| Formula | Space group | System | Functional | Calculated gap between filled and empty levels [eV] |
|---|---|---|---|---|
| InGaAlP3 | Cm | neutral P vacancy (next to 1 Al, 1 Ga and 2 In), under +1.6% of biaxial strain in the (100) plane (on the ordered crystal's own axes), 36-atom cell | DFT-HSE06 | 0.000 |